First-principles data

## AgTeSe4 (P2/c), (110) surface, 4.0 Å film
WC results
work function: 4.90 eV